DFT results

* C14H14Mn2N2O16P2 (No. 2): r2SCAN+rVV10 largest spin moment within a sphere 4.20 μB
* copper manganese oxide Cu3Mn2O8 (No. 2): r2SCAN+U largest spin moment within a sphere 1.49 μB
* strontium calcium cobalt nitride SrCaCoN2 (No. 12): r2SCAN largest spin moment within a sphere 1.63 μB
* La2YMg intermetallic (No. 123): r2SCAN largest spin moment within a sphere 0.28 μB
* V4MnFe intermetallic (No. 12): r2SCAN largest spin moment within a sphere 2.15 μB
* CrNiP2 (Pmc21): r2SCAN largest spin moment within a sphere 1.60 μB, best other order less best altermagnet -114 meV per magnetic atom
* magnesium manganese nitride Mg6MnN5 (No. 193): r2SCAN largest spin moment within a sphere 1.52 μB
* lanthanum iron germanide LaFeGe2 (No. 2): r2SCAN largest spin moment within a sphere 2.41 μB